According to PET-MAD-S 1.6 (machine-learned potential), beta-Sn3N4 (+3% biaxial strain in the (0001) plane) (remark: without LO-TO splitting) has an ω_max(Γ) of 717 cm^-1.
At the r2SCAN level, NaSb (P63/mmc) shows a density of states N(E) averaged over approximately E_F ± 0.2 eV of 0.694 states/eV per atom and an E − E(P21/c) of 725.5 meV per atom.
At the PBE level, a sheet of Bi2S3 (+1.2% biaxial strain in its plane) shows a valence band maximum below the vacuum level of 6.50 eV.
According to PET-OMat-S (machine-learned potential), ZrSi5C6 (P3m1) (remark: without LO-TO splitting) has an ω_max(Γ) of 880 cm^-1.
At the GFN1-xTB (tight binding) level, Mo3ReS8 (P-6m2) (+4.5% shear strain between [1-100] and [11-20]) shows a theoretical energy gap of 0.00 eV.
At the r2SCAN level, Cs2NaBiF6 (Fm-3m) (on the lattice of Cs2CuBiF6) shows an electron effective mass of 1.29 m_e.
At the PBEsol level, CdZnO2 (Pmc21) (Pm order with 67% unlike pairs) shows a ρ of 6.266 g/cc and an average distance from each atom to its closest neighbor of 2.025 Å.
At the r2SCAN level, TiW3 (C2/m) shows a unit-cell edge length a of 9.532 Å, a b-axis length of 4.468 Å, a c lattice constant of 6.346 Å, a ρ of 15.63 g/cc, an average distance from each atom to its closest neighbor of 2.714 Å and a cell angle beta (conventional cell) of 109.5 deg.
According to PET-OMat-S (machine-learned potential), Co2Ge (Pnma) (-2.25% uniaxial strain along [100]) has a mean atomic volume of 11.5 Å^3/atom.
According to PBE, AgBSi (P63/mmc) (at 10 GPa) has a density of states N(E) averaged over approximately E_F ± 0.2 eV of 0.141 states/eV per atom.
At the CHGNet 0.3.0+D3(BJ) (machine-learned potential) level, Sc2AlN3 (Immm) (-3% biaxial strain in the (001) plane) shows an energy relative to the unstrained structure of 21.25 meV per atom and an average in-plane stress (tensile positive) of -12.07 GPa.
At the PBE level, Sr2ScNbO6 (P4/mmm) shows a lowest zone-center optical phonon frequency (negative if imaginary) of -180.8 cm^-1.
According to PBE+U, Cs2V4O9 (P42/m) has a mean atomic volume of 17.8 Å^3/atom.
At the LAK level, KSc2AgS4 (P2/m) shows a theoretical minimum direct energy gap of 1.943 eV.
At the PBEsol level, Sr2HfTiO6 (I4/m) (+1.5% biaxial strain in the (001) plane) shows an energy relative to the unstrained structure of 5.145 meV per atom and an average in-plane stress (tensile positive) of 4.554 GPa.
At the PBE level, GaTa (Cmmm) (-3% uniaxial strain along [010]) shows a lowest zone-center optical phonon frequency (negative if imaginary) of 67.05 cm^-1.
At the LDA level, ZrTiSn2Se8 (P2/m) shows a density of states N(E) averaged over approximately E_F ± 0.4 eV of 0.338 states/eV per atom.
According to PBE, CdZn5S5Se (P3m1) has a hole effective mass m_h* harmonically averaged over directions of 0.418 m_e, a VRH shear modulus G of 27.96 GPa, a VRH Young's modulus of 73.11 GPa, an elastic tensor component C11 of 101.8 GPa and an elastic tensor component C12 of 46.77 GPa.
At the PBE level, NaLiV2O4 (P-3m1) (on the lattice of NaLiNb2O4) shows an elastic tensor component C33 of 199.6 GPa, an elastic tensor component C44 of 42.26 GPa, a Poisson's ratio (Hill) of 0.167, a polycrystalline longitudinal elastic wave velocity v_l of 6.620 km s⁻¹, a S-wave velocity of the polycrystalline material of 4.184 km s⁻¹ and a Θ_D (elastic) of 627.2 K.
At the PBEsol level, an ultrathin sheet of ZnCl2 shows a valence band maximum below the vacuum level of 7.74 eV.
At the LDA level, PbHgSe2 (Cm) (remark: doubtful) shows a hole effective mass m_h* harmonically averaged over directions of 0.381 m_e.
According to SevenNet-0 (machine-learned potential), Nb4C3Si (P63/mmc) (-2% uniaxial strain along [0001]) has an energy relative to the unstrained structure of 2.841 meV per atom and a σ_uniaxial (tensile > 0) of -3.643 GPa.
According to PBEsol, L12 PdAu3 (Pm-3m) has a unit-cell edge length a of 4.027 Å, a ρ of 17.73 g/cc and an average distance from each atom to its closest neighbor of 2.848 Å.
At the PET-MAD-S 1.6+D3(BJ) (machine-learned potential) level, anatase-type ZrO2 (I41/amd) (-3% biaxial strain in the (110) plane) shows an energy relative to the unstrained structure of 12.39 meV per atom and an average in-plane stress (tensile positive) of -4.717 GPa.